Simulation summary

| Formula | Symmetry | Theory | Electron effective mass for density of states calculations [m₀] | Nc at 300 K [cm⁻³] | Energy offset of the second conduction band from the first [eV] | Hole effective mass mh* [m₀] | Density of states effective mass of holes [m₀] | NV (300 K) [cm⁻³] |
|---|---|---|---|---|---|---|---|---|
| C14H20Se4 | P21/c | r2SCAN+rVV10 | 4.0 | 2e+20 | 0.00 | 4.3 | 6.2 | 3.8e+20 |